Relaxed structures from a DFT study of Mo on Al's site near the interface of amorphous Al2O3 on monolayer MoS2

They can include metastable forms and reference structures, such as a clean host or a free molecule. Learned potentials proposed many of the starting structures, and made any amorphous part.

A periodic cell (Al59H8Mo17O94S32, charge +1), relaxed in r2SCAN+rVV10:
210
Lattice="12.6898 0 0 0 10.9897 0 0 0 19.6064" pbc="T T T"
S 3.6 1.676 1.516
S 6.768 1.673 1.51
S 9.939 1.672 1.517
S 2.002 4.418 1.538
S 5.179 4.417 1.513
S 8.35 4.42 1.506
S 11.533 4.422 1.506
S 0.428 7.174 1.5
S 3.604 7.157 1.508
S 6.764 7.164 1.515
S 9.929 7.176 1.505
S 2.024 9.91 1.534
S 5.186 9.91 1.511
S 8.35 9.913 1.511
S 11.501 9.914 1.531
S 0.398 1.684 1.585
Mo 11.513 0.749 3.092
Mo 2.017 0.764 3.079
Mo 5.185 0.754 3.069
Mo 8.349 0.753 3.068
Mo 0.415 3.525 3.105
Mo 3.598 3.504 3.082
Mo 6.768 3.504 3.072
Mo 9.941 3.516 3.066
Mo 5.183 6.244 3.075
Mo 8.352 6.248 3.065
Mo 2.012 6.258 3.068
Mo 11.525 6.261 3.05
Mo 0.41 8.996 3.071
Mo 3.611 8.984 3.07
Mo 6.771 8.998 3.073
Mo 9.93 9.001 3.08
S 0.421 1.676 4.648
S 3.607 1.666 4.625
S 6.768 1.671 4.632
S 9.931 1.685 4.621
S 2.015 4.439 4.643
S 5.187 4.414 4.637
S 8.355 4.42 4.63
S 11.511 4.46 4.614
S 0.417 7.166 4.623
S 3.599 7.16 4.634
S 6.771 7.165 4.632
S 9.941 7.165 4.62
S 2.012 9.9 4.603
S 5.183 9.911 4.624
S 8.348 9.916 4.638
S 11.521 9.907 4.641
H 2.237 10.67 6.614
H 8.3 6.993 6.776
H 8.838 1.546 6.982
O 11.425 3.388 7.234
H 3.249 2.351 7.272
O 2.288 2.643 7.364
O 2.316 10.866 7.566
O 4.843 2.182 7.71
O 11.494 6.358 7.732
O 8.527 6.902 7.712
O 10.634 9.026 7.686
O 12.353 0.589 7.83
O 9.356 1.488 7.788
O 5.708 10.201 7.775
O 0.751 8.711 7.894
Al 11.117 1.903 7.995
O 6.774 4.592 7.986
O 3.899 4.905 7.994
O 1.07 5.385 8.062
Al 1.31 1.365 8.244
Al 12.029 4.652 8.204
Al 10.171 7.469 8.225
Al 5.319 3.75 8.319
Al 0.359 7.02 8.293
O 3.48 8.072 8.288
Al 12.008 9.838 8.265
Al 2.283 4.139 8.391
Al 2.313 9.337 8.526
Al 5.483 0.819 8.554
O 5.768 7.09 8.597
Al 7.231 6.078 8.68
Al 4.106 6.493 8.722
Mo 5.339 9.01 9.061
O 0.53 2.839 9.186
O 6.942 1.391 9.339
Al 8.764 1.573 9.516
O 2.231 1.114 9.724
O 10.706 1.956 9.751
O 11.559 4.691 9.915
O 10.105 7.181 9.936
O 4.747 0.07 10.009
O 0.142 7.265 10.021
O 12.032 9.926 10.049
O 5.338 3.591 10.141
O 2.762 3.824 10.056
O 9.337 0.054 10.236
O 6.886 9.329 10.348
O 2.057 9.624 10.259
O 3.67 6.226 10.444
O 7.656 6.203 10.389
Al 1.737 2.548 10.629
O 8.247 2.828 10.705
Al 11.825 3.054 10.722
Al 3.142 0.08 10.82
Al 11.09 0.251 10.833
Al 6.486 2.386 10.829
Al 11.481 6.266 10.783
O 4.633 8.582 10.875
Al 0.51 8.786 10.965
Al 4.032 4.562 11.101
Al 8.231 10.099 11.174
O 12.487 1.249 11.366
Al 8.965 7.172 11.38
Al 3.407 7.567 11.624
Al 5.686 9.927 11.721
O 0.613 3.353 11.805
Al 6.855 5.721 11.86
O 9.232 8.85 11.898
O 7.07 0.181 12.058
O 2.614 1.741 12.098
O 10.676 3.458 12.137
O 10.207 6.136 12.118
O 1.744 7.905 12.119
Al 8.938 3.257 12.241
O 5.326 5.06 12.293
O 12.557 5.727 12.291
O 3.984 10.494 12.322
O 12.062 8.447 12.383
O 5.944 2.38 12.538
O 2.901 4.45 12.605
O 10.616 10.851 12.551
O 7.698 4.392 12.747
O 7.778 6.867 12.827
Al 0.724 1.648 12.86
Al 1.034 4.488 13.117
Al 10.996 4.929 13.149
Al 0.464 7.18 13.181
O 6.208 9.024 13.187
Al 10.594 9.162 13.15
O 8.821 1.853 13.257
O 4.013 7.17 13.294
Al 7.082 1.258 13.609
Al 3.207 2.752 13.596
O 1.395 0.079 13.652
Al 10.329 1.101 13.74
Al 6.092 3.871 13.719
Al 3.155 10.879 13.777
Al 3.411 5.637 14.013
O 12.021 1.587 14.096
O 1.493 2.907 14.13
O 1.587 5.926 14.148
Al 8.13 5.753 14.163
Al 4.928 8.407 14.173
O 9.645 4.761 14.33
O 12.218 4.38 14.361
O 4.338 3.925 14.471
O 9.46 8.652 14.531
O 3.75 1.326 14.608
O 12.094 7.155 14.703
O 6.826 2.625 14.817
O 6.557 5.291 14.843
Al 7.5 9.161 14.776
O 3.665 9.542 14.843
O 6.961 10.922 14.816
O 11.705 9.766 14.86
Al 0.274 10.971 15.021
O 9.8 0.458 15.246
Al 12.61 2.848 15.417
O 6.037 8.261 15.512
Al 0.05 5.659 15.733
O 3.673 5.917 15.798
O 8.493 6.558 15.776
Al 10.135 7.163 15.826
Al 12.559 8.404 15.995
Al 9.912 4.358 16.076
O 1.181 9.637 16.069
Al 10.026 9.831 16.072
O 0.538 1.289 16.227
O 10.822 2.837 16.264
Al 4.417 4.37 16.265
Al 4.096 1.455 16.368
O 11.006 5.691 16.443
Al 2.902 9.553 16.436
O 0.687 4.13 16.524
O 8.247 9.641 16.462
Al 7.013 2.761 16.593
Al 7.093 5.519 16.637
O 0.977 7.023 16.65
Al 7.071 0.038 16.663
Al 9.861 1.419 16.72
O 3.359 3.022 16.784
O 8.331 4.129 16.797
O 10.931 8.396 16.796
O 5.737 1.332 16.881
O 5.903 4.102 17.064
Al 2.665 6.648 17.106
O 3.033 0.209 17.153
O 8.163 1.458 17.152
Al 5.585 8.105 17.205
O 3.652 8.183 17.281
O 10.573 0.015 17.519
Al 2.004 3.828 17.633
Al 1.394 0.793 17.657
O 6.324 6.673 17.703
O 5.952 9.814 17.706
H 11.36 10.845 18.076
O 2.706 5.294 18.172
H 5.406 10.263 18.361
O 1.568 2.353 18.557
O 0.374 10.768 18.596
H 0.662 10.088 19.207
H 1.033 2.35 19.373

A periodic cell (Al59H8Mo17O94S32, charge +1), relaxed in r2SCAN+rVV10:
210
Lattice="12.6898 0 0 0 10.9897 0 0 0 19.6064" pbc="T T T"
S 3.573 1.714 1.502
S 6.743 1.714 1.503
S 9.908 1.712 1.519
S 1.97 4.462 1.519
S 5.156 4.458 1.501
S 8.324 4.46 1.506
S 11.499 4.462 1.506
S 0.393 7.214 1.496
S 3.577 7.198 1.498
S 6.74 7.205 1.511
S 9.9 7.217 1.509
S 1.995 9.948 1.525
S 5.162 9.949 1.504
S 8.324 9.953 1.513
S 11.466 9.955 1.533
S 0.36 1.724 1.582
Mo 1.987 0.805 3.066
Mo 5.157 0.796 3.058
Mo 8.318 0.795 3.069
Mo 11.48 0.789 3.095
Mo 3.57 3.545 3.063
Mo 6.738 3.544 3.066
Mo 0.387 3.565 3.095
Mo 9.912 3.554 3.068
Mo 1.984 6.299 3.058
Mo 5.155 6.283 3.065
Mo 8.323 6.288 3.066
Mo 11.497 6.299 3.053
Mo 0.379 9.036 3.063
Mo 3.584 9.024 3.059
Mo 6.743 9.038 3.07
Mo 9.901 9.04 3.086
S 0.394 1.717 4.641
S 3.578 1.708 4.607
S 6.733 1.712 4.626
S 9.896 1.724 4.629
S 1.99 4.478 4.628
S 5.153 4.454 4.626
S 8.323 4.458 4.629
S 11.488 4.493 4.617
S 0.394 7.206 4.617
S 3.571 7.2 4.623
S 6.737 7.203 4.628
S 9.912 7.203 4.624
S 1.983 9.941 4.584
S 11.494 9.945 4.644
S 5.155 9.956 4.62
S 8.316 9.958 4.641
H 2.325 10.597 6.555
H 8.379 6.793 6.755
H 9.181 1.909 7.104
H 3.245 2.321 7.243
O 2.269 2.585 7.3
O 11.33 3.493 7.309
O 2.403 10.779 7.511
O 4.772 2.082 7.711
O 11.578 6.555 7.706
O 8.52 6.801 7.714
O 10.439 9.143 7.691
O 12.387 0.592 7.827
O 0.591 8.827 7.811
O 9.568 1.575 7.92
O 6.687 4.466 7.967
O 1.011 5.305 8.022
O 3.819 4.791 8.08
Al 11.939 4.859 8.111
O 5.191 10.027 8.07
Al 1.381 1.259 8.167
Al 11.372 2.045 8.229
Al 10.165 7.538 8.215
Al 11.889 9.869 8.231
Al 0.642 7.07 8.269
O 2.679 7.559 8.261
Al 5.232 3.643 8.368
Al 2.161 4.026 8.419
Al 2.202 9.252 8.444
O 5.629 6.982 8.545
Al 5.314 0.736 8.633
Al 7.154 5.959 8.614
Al 3.938 6.428 8.743
O 0.487 2.73 9.102
O 6.943 1.078 9.185
Mo 6.068 8.868 9.151
Al 8.677 1.429 9.463
O 2.336 1.101 9.632
O 11.537 4.836 9.861
O 10.09 7.254 9.932
O 10.906 1.952 9.99
O 0.223 7.297 9.998
O 12.041 9.89 10.015
O 2.593 3.75 10.111
O 7.579 8.929 10.125
O 9.462 0.052 10.244
O 5.256 3.375 10.17
O 2.184 9.611 10.184
O 7.615 6.099 10.321
O 4.858 0.504 10.412
O 3.725 6.183 10.499
Al 1.565 2.371 10.614
O 8.077 2.605 10.669
Al 6.274 1.956 10.844
Al 11.709 3.336 10.759
Al 11.509 6.414 10.776
O 4.874 8.624 10.776
Al 3.111 0.164 10.892
Al 11.279 0.283 10.857
Al 0.586 8.817 10.929
Al 3.97 4.439 11.073
Al 8.438 10.083 11.233
O 0.22 0.905 11.38
Al 8.925 7.192 11.351
Al 3.522 7.622 11.557
O 0.477 3.249 11.819
Al 6.827 5.592 11.797
Al 5.543 10.02 11.816
O 7.066 0.072 11.88
O 9.302 8.819 12.039
O 2.618 1.667 12.114
Al 8.836 3.15 12.13
O 10.548 3.555 12.116
O 10.227 6.233 12.118
O 1.838 7.931 12.081
O 5.298 4.931 12.293
O 12.575 5.712 12.258
O 3.825 10.301 12.35
O 12.142 8.433 12.362
O 10.697 10.845 12.548
O 5.931 2.231 12.614
O 2.887 4.343 12.591
O 7.692 4.323 12.73
O 7.705 6.818 12.741
Al 0.775 1.548 12.916
Al 1.028 4.44 13.085
Al 10.952 4.994 13.147
Al 0.569 7.157 13.134
O 8.814 1.769 13.205
O 4.092 7.148 13.211
O 6.159 9.07 13.196
Al 10.7 9.136 13.198
Al 3.216 2.708 13.611
Al 10.332 1.068 13.741
Al 7.102 1.257 13.669
Al 6.064 3.82 13.737
O 1.407 0.035 13.793
Al 3.133 10.79 13.845
Al 3.492 5.586 13.919
O 12.011 1.577 14.088
O 1.483 2.861 14.128
Al 8.094 5.759 14.124
O 1.65 5.878 14.087
Al 4.937 8.344 14.194
O 12.203 4.38 14.335
O 9.627 4.837 14.343
O 4.313 3.889 14.512
O 3.787 1.252 14.592
O 9.489 8.624 14.592
O 12.205 7.157 14.669
O 6.872 2.617 14.843
O 6.546 5.269 14.807
Al 7.539 9.137 14.832
O 7.009 10.896 14.82
O 3.655 9.459 14.9
O 11.707 9.743 14.869
Al 0.261 10.945 15.105
O 9.8 0.446 15.252
Al 12.582 2.841 15.393
O 6.066 8.258 15.525
Al 0.034 5.649 15.698
O 3.782 6.02 15.666
O 8.412 6.582 15.772
Al 10.046 7.181 15.877
Al 12.57 8.35 16.002
Al 9.878 4.377 16.067
Al 10.052 9.83 16.099
O 10.791 2.852 16.236
O 1.151 9.612 16.17
O 0.501 1.293 16.265
Al 4.109 1.41 16.349
Al 4.283 4.421 16.392
O 10.982 5.719 16.416
O 0.651 4.122 16.516
Al 2.888 9.527 16.489
O 8.272 9.641 16.505
Al 6.992 2.766 16.615
Al 7.035 5.504 16.605
Al 7.086 0.033 16.69
Al 9.855 1.427 16.718
O 3.307 2.92 16.731
O 1.008 6.963 16.661
O 8.302 4.144 16.804
O 10.947 8.378 16.813
O 5.745 1.306 16.881
O 5.848 4.09 17.037
Al 2.728 6.641 16.972
O 3.026 0.187 17.166
O 8.163 1.462 17.169
Al 5.585 8.093 17.217
O 3.658 8.165 17.319
O 10.6 0.03 17.511
Al 1.986 3.749 17.566
Al 1.392 0.784 17.677
O 6.285 6.643 17.706
O 5.962 9.799 17.719
O 2.971 5.149 17.855
H 11.376 10.879 18.091
H 5.436 10.237 18.398
O 1.554 2.35 18.574
O 0.356 10.812 18.655
H 0.604 10.025 19.14
H 0.999 2.354 19.381

A periodic cell (Al59H8Mo17O94S32, charge +2, net moment 1 μB), relaxed in r2SCAN+rVV10:
210
Lattice="12.6898 0 0 0 10.9897 0 0 0 19.6064" pbc="T T T"
S 3.607 1.647 1.511
S 6.775 1.646 1.512
S 9.943 1.645 1.52
S 2.009 4.399 1.524
S 5.191 4.393 1.509
S 8.357 4.394 1.509
S 11.534 4.397 1.505
S 0.431 7.149 1.502
S 3.613 7.134 1.506
S 6.775 7.14 1.518
S 9.935 7.15 1.509
S 2.027 9.882 1.533
S 5.193 9.884 1.517
S 8.356 9.886 1.514
S 11.506 9.887 1.533
S 0.399 1.654 1.581
Mo 2.02 0.739 3.074
Mo 5.19 0.73 3.07
Mo 8.355 0.726 3.071
Mo 11.518 0.722 3.094
Mo 0.422 3.498 3.095
Mo 3.605 3.48 3.07
Mo 6.775 3.478 3.073
Mo 9.947 3.488 3.069
Mo 2.019 6.233 3.067
Mo 5.191 6.218 3.073
Mo 8.36 6.222 3.07
Mo 11.532 6.234 3.054
Mo 0.414 8.97 3.073
Mo 3.616 8.959 3.07
Mo 6.778 8.973 3.078
Mo 9.935 8.974 3.084
S 3.608 1.645 4.617
S 6.775 1.645 4.632
S 0.426 1.652 4.643
S 9.936 1.657 4.627
S 2.022 4.409 4.634
S 5.189 4.388 4.631
S 8.362 4.392 4.632
S 11.523 4.429 4.613
S 0.427 7.137 4.624
S 3.607 7.133 4.63
S 6.776 7.138 4.634
S 9.947 7.138 4.626
S 2.016 9.877 4.6
S 5.186 9.887 4.628
S 8.355 9.891 4.643
S 11.525 9.88 4.645
H 2.212 10.695 6.587
H 8.237 7.053 6.771
H 8.858 1.563 7.002
H 3.195 2.248 7.206
O 11.391 3.373 7.267
O 2.26 2.499 7.407
O 4.934 2.124 7.64
O 2.299 10.754 7.559
O 11.505 6.42 7.701
O 8.436 6.944 7.715
O 9.341 1.493 7.83
O 0.46 8.734 7.764
O 10.388 9.109 7.758
O 6.205 10.102 7.759
O 12.327 0.565 7.867
O 6.634 4.641 7.893
Al 11.12 1.892 8.028
O 3.781 4.803 8.005
O 0.98 5.235 8.045
Al 11.92 4.721 8.148
O 2.646 7.522 8.084
Al 0.521 6.975 8.223
Al 10.145 7.479 8.209
Al 1.316 1.244 8.341
Al 5.228 3.728 8.278
Al 2.069 9.147 8.301
Al 11.837 9.836 8.263
Al 5.64 0.754 8.37
Al 2.144 3.978 8.465
O 5.568 7.177 8.523
Al 7.146 6.064 8.623
Al 3.862 6.427 8.665
Mo 5.779 8.987 9.113
O 0.621 2.724 9.268
O 6.901 1.311 9.453
Al 8.77 1.548 9.549
O 4.661 10.666 9.45
O 2.311 0.987 9.825
O 10.744 1.923 9.792
O 11.565 4.65 9.889
O 10.084 7.125 9.909
O 0.156 7.219 9.967
O 5.343 3.624 10.101
O 2.776 3.733 10.106
O 2.096 9.398 10.057
O 12.039 9.914 10.053
O 9.36 0.042 10.252
O 7.535 6.262 10.324
O 3.679 6.222 10.427
O 7.035 9.278 10.441
Al 3.237 10.694 10.533
Al 1.803 2.431 10.746
O 8.266 2.86 10.664
Al 11.878 3.043 10.732
Al 11.501 6.228 10.747
Al 6.496 2.483 10.816
O 4.747 8.586 10.837
Al 11.142 0.261 10.857
Al 0.493 8.718 10.916
Al 4.011 4.55 11.107
O 12.545 1.216 11.416
Al 8.99 7.141 11.366
Al 8.405 10.143 11.361
Al 3.431 7.571 11.576
O 0.626 3.345 11.846
Al 6.835 5.709 11.838
O 9.312 8.79 11.936
Al 5.765 9.817 11.907
O 7.096 0.067 12.148
O 10.21 6.081 12.072
O 1.771 7.938 12.083
O 4.066 10.578 12.126
Al 8.947 3.27 12.227
O 10.693 3.435 12.15
O 2.603 1.794 12.287
O 5.312 5.036 12.289
O 12.569 5.741 12.288
O 12.089 8.452 12.379
O 5.992 2.36 12.517
O 2.889 4.487 12.611
O 10.546 10.856 12.554
O 7.689 4.391 12.71
O 7.789 6.856 12.763
Al 0.734 1.681 12.928
Al 1.037 4.519 13.136
O 8.804 1.855 13.232
Al 10.998 4.927 13.15
Al 0.5 7.196 13.182
O 4.042 7.194 13.225
Al 10.658 9.166 13.221
O 6.226 8.919 13.302
Al 3.171 0.035 13.597
Al 7.081 1.28 13.648
O 1.394 0.099 13.674
Al 3.175 2.829 13.7
Al 10.319 1.127 13.753
Al 6.059 3.895 13.751
Al 3.447 5.666 13.978
O 12.005 1.61 14.116
Al 8.125 5.784 14.142
O 1.613 5.964 14.145
O 1.461 2.973 14.223
O 9.625 4.787 14.322
Al 4.886 8.356 14.267
O 12.202 4.428 14.388
O 4.304 4.004 14.528
O 3.811 1.36 14.579
O 9.452 8.684 14.576
O 12.129 7.196 14.702
O 3.645 9.614 14.706
O 6.809 2.651 14.826
O 6.555 5.336 14.801
O 11.69 9.797 14.837
Al 7.487 9.174 14.881
O 6.948 10.937 14.855
Al 0.278 10.988 15.034
O 9.779 0.5 15.262
Al 12.582 2.881 15.446
O 6 8.332 15.607
O 3.773 6.122 15.693
Al 0 5.694 15.756
O 8.433 6.621 15.759
Al 10.066 7.229 15.873
Al 12.556 8.42 16.002
O 1.17 9.647 16.049
Al 9.87 4.401 16.077
Al 10.024 9.886 16.103
O 0.512 1.31 16.248
Al 4.111 1.485 16.337
O 10.792 2.888 16.27
Al 2.907 9.628 16.327
Al 4.265 4.518 16.442
O 10.95 5.753 16.439
O 8.25 9.684 16.522
Al 6.969 2.816 16.608
O 0.621 4.174 16.586
Al 7.027 5.567 16.616
Al 7.063 0.088 16.714
Al 9.843 1.468 16.737
O 3.304 2.998 16.733
O 0.966 7.027 16.684
O 8.282 4.189 16.787
O 10.933 8.445 16.807
O 5.732 1.375 16.909
O 5.84 4.16 17.034
Al 2.692 6.737 16.988
O 3.034 0.242 17.103
O 8.148 1.518 17.169
O 3.627 8.279 17.247
Al 5.555 8.168 17.289
O 10.579 0.067 17.526
Al 1.982 3.801 17.597
Al 1.407 0.807 17.655
O 6.273 6.704 17.725
O 5.961 9.871 17.786
O 2.96 5.226 17.854
H 11.363 10.896 18.087
H 5.402 10.338 18.418
O 1.573 2.366 18.574
O 0.39 10.776 18.59
H 0.678 10.082 19.184
H 1.018 2.356 19.378

A periodic cell (Al59H8Mo17O94S32, net moment 1 μB), relaxed in r2SCAN+rVV10:
210
Lattice="12.6898 0 0 0 10.9897 0 0 0 19.6064" pbc="T T T"
S 3.6 1.696 1.514
S 6.772 1.697 1.511
S 9.939 1.696 1.527
S 2 4.444 1.53
S 5.184 4.439 1.513
S 8.354 4.444 1.513
S 11.529 4.449 1.515
S 0.425 7.199 1.513
S 3.606 7.176 1.508
S 6.771 7.186 1.519
S 9.932 7.2 1.519
S 2.017 9.932 1.544
S 5.191 9.932 1.508
S 8.355 9.935 1.518
S 11.498 9.933 1.548
S 0.392 1.703 1.599
Mo 2.02 0.788 3.081
Mo 5.185 0.776 3.062
Mo 8.347 0.777 3.07
Mo 11.503 0.767 3.103
Mo 3.597 3.527 3.072
Mo 6.769 3.528 3.071
Mo 9.939 3.54 3.072
Mo 0.414 3.552 3.102
Mo 2.012 6.278 3.069
Mo 5.187 6.263 3.072
Mo 8.353 6.269 3.071
Mo 11.526 6.283 3.061
Mo 0.404 9.015 3.084
Mo 3.616 9.003 3.062
Mo 6.773 9.019 3.071
Mo 9.927 9.022 3.091
S 0.421 1.7 4.644
S 3.611 1.692 4.615
S 6.765 1.693 4.626
S 9.924 1.709 4.626
S 5.185 4.435 4.628
S 8.353 4.442 4.63
S 2.02 4.456 4.636
S 11.515 4.479 4.616
S 0.425 7.182 4.628
S 3.605 7.182 4.625
S 6.77 7.188 4.63
S 9.939 7.186 4.628
S 2.021 9.924 4.602
S 5.184 9.935 4.609
S 8.342 9.941 4.639
S 11.518 9.927 4.651
H 2.346 10.683 6.619
H 8.302 6.944 6.747
H 8.931 1.505 6.975
H 3.237 2.23 7.276
O 11.42 3.363 7.276
O 2.28 2.479 7.429
O 2.367 10.732 7.596
O 4.867 2.106 7.692
O 11.548 6.409 7.715
O 8.489 6.861 7.696
O 5.726 10.097 7.674
O 9.409 1.442 7.808
O 0.495 8.724 7.788
O 10.415 9.085 7.762
O 12.363 0.54 7.873
O 6.704 4.551 7.933
Al 11.166 1.877 8.029
O 3.816 4.778 8.027
O 1.01 5.212 8.067
O 2.643 7.478 8.131
Al 11.951 4.71 8.155
Al 0.573 6.96 8.24
Al 10.166 7.452 8.198
Al 5.263 3.695 8.3
Al 2.107 9.127 8.33
Al 11.862 9.815 8.268
Al 5.572 0.738 8.444
Al 1.341 1.224 8.352
Al 2.192 3.968 8.464
O 5.615 7.057 8.482
Al 7.146 6.038 8.605
Al 3.922 6.41 8.676
Mo 5.652 8.959 9.093
O 6.973 1.327 9.333
O 0.607 2.696 9.283
Al 8.797 1.529 9.516
O 2.298 0.965 9.846
O 10.752 1.906 9.789
O 11.572 4.643 9.895
O 10.098 7.125 9.907
O 4.861 10.892 9.867
O 0.17 7.206 9.981
O 5.354 3.569 10.127
O 2.776 3.707 10.118
O 2.103 9.41 10.079
O 12.042 9.9 10.063
O 9.363 0.024 10.26
O 7.575 6.204 10.317
O 3.684 6.181 10.441
O 6.996 9.179 10.473
Al 3.256 10.714 10.602
Al 1.791 2.413 10.749
O 8.269 2.804 10.675
Al 11.882 3.029 10.726
Al 11.497 6.227 10.745
Al 6.504 2.382 10.798
O 4.656 8.575 10.83
Al 11.134 0.241 10.864
Al 0.504 8.711 10.921
Al 4.024 4.515 11.111
Al 8.969 7.14 11.345
Al 8.32 10.085 11.267
O 12.539 1.206 11.425
Al 3.419 7.538 11.58
Al 6.841 5.68 11.817
Al 5.72 9.858 11.79
O 0.62 3.334 11.855
O 9.298 8.798 11.92
O 7.082 0.112 12.08
O 10.69 3.431 12.143
O 10.204 6.091 12.077
O 1.76 7.91 12.094
Al 8.946 3.244 12.219
O 3.986 10.491 12.229
O 2.589 1.783 12.294
O 5.317 5.021 12.299
O 12.561 5.727 12.297
O 12.085 8.438 12.385
O 5.984 2.354 12.515
O 2.889 4.471 12.624
O 10.595 10.844 12.571
O 7.701 4.377 12.711
O 7.769 6.846 12.758
Al 0.727 1.667 12.936
Al 1.035 4.505 13.141
Al 10.993 4.918 13.142
O 8.811 1.843 13.242
Al 0.489 7.183 13.188
O 4.031 7.182 13.241
O 6.201 8.985 13.243
Al 10.632 9.15 13.187
Al 7.078 1.265 13.616
O 1.369 0.086 13.699
Al 3.169 2.808 13.705
Al 6.058 3.874 13.739
Al 3.139 10.982 13.667
Al 10.32 1.109 13.753
Al 3.447 5.651 13.989
O 11.998 1.607 14.13
Al 8.121 5.761 14.123
O 1.456 2.96 14.233
O 1.603 5.948 14.156
Al 4.882 8.399 14.21
O 9.628 4.773 14.319
O 12.196 4.413 14.391
O 4.303 3.977 14.536
O 3.779 1.342 14.608
O 9.451 8.658 14.553
O 12.121 7.181 14.713
O 6.808 2.63 14.815
O 6.557 5.308 14.797
Al 7.472 9.171 14.823
O 3.631 9.596 14.768
O 6.949 10.933 14.831
O 11.677 9.781 14.869
Al 0.261 10.973 15.058
O 9.776 0.483 15.26
Al 12.579 2.868 15.452
O 5.995 8.313 15.554
O 3.752 6.079 15.712
O 8.44 6.587 15.748
Al 0.002 5.676 15.756
Al 10.069 7.203 15.85
Al 12.543 8.405 16.019
Al 9.866 4.383 16.073
O 1.161 9.626 16.061
Al 10.019 9.861 16.086
O 0.504 1.297 16.264
O 10.786 2.869 16.279
Al 4.093 1.461 16.361
Al 4.259 4.487 16.448
O 10.951 5.729 16.439
Al 2.891 9.602 16.379
O 8.239 9.662 16.483
Al 6.963 2.788 16.594
O 0.622 4.158 16.592
Al 7.029 5.536 16.596
Al 7.056 0.063 16.688
Al 9.837 1.445 16.736
O 0.961 7.008 16.693
O 3.294 2.978 16.759
O 8.279 4.16 16.779
O 10.911 8.415 16.809
O 5.725 1.349 16.896
O 5.839 4.131 17.03
Al 2.686 6.709 17.008
O 3.014 0.226 17.135
O 8.139 1.491 17.158
Al 5.553 8.139 17.241
O 3.626 8.244 17.262
O 10.566 0.041 17.521
Al 1.972 3.786 17.625
Al 1.386 0.798 17.682
O 6.27 6.68 17.686
O 5.952 9.837 17.747
O 2.951 5.205 17.881
H 11.34 10.864 18.095
H 5.472 10.259 18.471
O 1.548 2.354 18.592
O 0.368 10.726 18.563
H 0.637 10.197 19.318
H 1.028 2.336 19.427
